DFT results

crystal, symmetry, theory, remark, E_form [eV/atom]
Zn4BaSi3, "P4/mmm, No. 123", DFT (PBEsol), doubtful: it includes the strain energy of another functional's geometry, -0.19